With DFT-PBEsol, we obtain for Si_{Co}^{0} in Co2NiSi6 [P-3m1] (supercell of 36 atoms) an average outward relaxation of the first-neighbor shell around the defect of 0.132 angstrom and a largest displacement of a host atom of 0.154 angstrom.

Calculations on Be3PAs [Pmm2] with DFT-PBE yield a lattice parameter a of 3.608 angstrom, a lattice parameter b of 3.651 angstrom, a lattice constant c of 5.290 angstrom, a ρ of 3.168 g/cc, a mean nearest-neighbour distance of 2.225 angstrom and an average distance from As to its 6 nearest neighbors of 2.280 angstrom.

Calculations on HfSi2O6 [C2] with HSE06@PBE yield a theoretical bandgap energy of 6.87 eV.

Calculations on In2PAs [P3m1] with PET-OMat-S (machine-learned potential) yield an average volume per atom of 28.0 A^3/atom.

With DFT (LDA), we obtain for a (001)-oriented Rh2Al9 surface [P21/c] (thickness t = 4.3 Å) a work function of 4.34 eV.

With DFT-r2SCAN, we obtain for zinc-blende SiGe [F-43m] an average volume per atom of 21.3 A^3/atom.

Calculations on a (0001)-oriented Sr3CrN3 surface [P63/m] (thickness t = 5.2 Å) with DFT-PBE (remark: doubtful) yield a conduction band minimum below the vacuum level of 1.90 eV.

Calculations on a (111)-oriented L12 TaCo3 surface [Pm-3m] (thickness t = 8.3 Å) with DFT-PBE yield a theoretical bandgap energy of 0.00 eV.

With DFT-PBE, we obtain for V_{Co}^{0} in CoNiSi4 [R-3m] (24 atoms per supercell, pure elements as reference) (remark: doubtful: it includes the strain energy of another functional's geometry) a ΔEf of 2.59 eV.

With DFT-PBEsol, we obtain for H_{i}^{0} in NiO [R-3m] (supercell of 28 atoms) (remark: doubtful: the moment doesn't fit the electron count, so bands are partly filled on this k-mesh) a net magnetic moment of the simulation cell (spin only) of 0.804 μ_B and a largest atomic spin magnetic moment of 1.261 μ_B.

With DFT-PBEsol, we obtain for a (100)-oriented InGa2PSb2 surface [I-4m2] (thickness t = 8.5 Å) an E_vac − E_VBM of 4.46 eV.

With DFT-PBEsol, we obtain for the (10-10) surface of BaTl2 [P63/mmc] (4.5 Å film) a mean nearest-neighbour distance of 3.177 angstrom, a slab thickness between the outermost nuclei of 2.594 angstrom and a shortest nearest-neighbor distance of 2.871 angstrom.

With revPBE, we obtain for Te_{Ge}^{0} in Sn2GeSTe2 [P3m1] (supercell of 24 atoms) a theoretical gap between the highest occupied and lowest unoccupied levels of 0.000 eV.

Calculations on Ge13Si [R3m] with GFN1-xTB (tight binding) yield an arithmetic mean of the Voigt and Reuss shear moduli of 34.24 GPa, a modulus of elasticity (Hill average) of 88.25 GPa, an elastic modulus C11 of 118.7 GPa, an elastic modulus C12 of 47.68 GPa and an elastic modulus C13 of 42.50 GPa.

Calculations on the (0001) surface of CaMg2Sb2 [P-3m1] (14.9 Å film) with HSE06@PBE yield an E_vac − E_VBM of 4.20 eV.

Calculations on Mn4Si3Ge [R3] with DFT-PBEsol (remark: doubtful: the average over energy may be far from the value at the Fermi level itself, and can even change the other way) yield a spin polarisation near the Fermi level of -21.16 %.

Calculations on Ni_{Cu} in Cu2ZnSnSe4 [I-42m] (1/8 substitution) with SCAN (remark: doubtful: the moment doesn't fit the electron count, so bands are partly filled on this k-mesh) yield a net magnetic moment of the simulation cell (spin only) of 1.37 μ_B and a largest atomic spin magnetic moment of 0.969 μ_B.

Calculations on the (010) surface of Sc4InN5 [Immm] (4.6 Å film) with DFT-PBE yield a mean nearest-neighbour distance of 2.169 angstrom, a slab thickness between the outermost nuclei of 2.445 angstrom and a shortest nearest-neighbor distance of 2.114 angstrom.

Calculations on the (10-10) surface of wurtzite AlN [P63mc] (5.4 Å film) with MEAM (force field) yield a surface formation energy of 1.60 J/m².

Calculations on a (110)-oriented Heusler Co2MnSi surface (thickness t = 3.9 Å) with DFT-r2SCAN (remark: doubtful: it includes the strain energy of another functional's geometry) yield a surface formation energy of 2.45 J/m².

With PBE+D3(BJ), we obtain for Li3PSe2S2 [Fmm2] (remark: doubtful: it includes the strain energy of another functional's geometry) a formation energy referenced to the I-42m phases of Li3PS4 and Li3PSe4 of 4.704 meV atom⁻¹.

Calculations on BaSrInTaO6 [I4/mmm] with MACE-MPA-0 (machine-learned potential) yield a formation energy of -2.76 eV per atom.

Calculations on a (100)-oriented WTiO4 surface [Imm2] (thickness t = 4.0 Å) with revPBE (remark: doubtful: it includes the strain energy of another functional's geometry) yield a surface formation energy of 0.43 J/m².

With DFT-r2SCAN, we obtain for a nanosheet of ZrPtS2Te2 [Pm] (1L) (remark: doubtful) a work function of 4.43 eV.

With DFT-PBEsol, we obtain for In substituting for Zn (site 2 of 3) in MgZn3O4 [P3m1] (1 in 12) a lattice parameter a of 3.278 angstrom, a lattice constant c of 10.46 angstrom, an average distance from the dopant site to its 4 nearest neighbors of 2.098 angstrom and a change in cell volume per atom of 2.603 %.

Calculations on Ge_{C}^{0} (next to 3 C and 1 Ge) in GeC7 [P-43m] (Ge-rich limit, 64-atom supercell) with DFT-r2SCAN yield a ΔEf of 5.19 eV.

Calculations on a (001)-oriented FeCo2 surface [I4/mmm] (thickness t = 21.3 Å) with PET-OMat-S (machine-learned potential) yield a surface formation energy of 2.69 J/m².

With PBE+D3(BJ), we obtain for V_{Ti}^{0} in TiAsCl [P3m1] (+1% biaxial strain in the (0001) plane, 27-atom supercell) an average outward relaxation of the first-neighbor shell around the defect of -0.148 angstrom and a largest displacement of a host atom of 1.142 angstrom.

With HSE06@PBE, we obtain for the (10-10) surface of Al5GaN6 [P31m] (4.7 Å film) a theoretical bandgap energy of 3.16 eV.

With rev-vdW-DF2, we obtain for Ga substituting for Ge in Ge2As2Te5 [P-3m1] (1 in 8) a theoretical largest gap near EF of 0.228 eV and a theoretical gap between the highest occupied and lowest unoccupied levels of 0.000 eV.

With DFT-PBE, we obtain for a (010)-oriented monoclinic ZrO2 surface (thickness t = 7.8 Å) a conduction band minimum below the vacuum level of 1.62 eV. In experiments on ZrO2 (phase not stated), the electron affinity is 2.4 eV.

With PW91, we obtain for VFe2Al [Fm-3m] an average DOS within approximately ±0.4 eV of the Fermi level of 0.287 states/eV per atom.